{"formula": "WC", "sg": "P-6m2", "case": "dissolved Au, rich limits set by the pure elements or spontaneous vacancies, ignoring other compounds", "xc": "PBEsol on r2SCAN geometries", "remark": "the same calculation in r2SCAN missed its lab check; this route is in doubt", "equilibrium activation energy for diffusion by the C vacancy mechanism, relative to its most stable site (W-rich limit) [eV]": 9.03, "equilibrium activation energy Q for diffusion via C vacancies in the C-rich limit, measured from its lowest-energy site [eV]": 10.50}
{"formula": "HfC", "sg": "Fm-3m, no. 225", "case": "Fe in solid solution, chemical potentials bounded by the elemental phases or spontaneous vacancy formation, competing compounds not considered", "xc": "r²SCAN", "remark": "this method missed its lab check", "equilibrium activation energy for diffusion by the C vacancy mechanism, relative to its most stable site (Hf-rich limit) [eV]": 2.79, "equilibrium activation energy Q for diffusion via C vacancies in the C-rich limit, measured from its lowest-energy site [eV]": 7.13}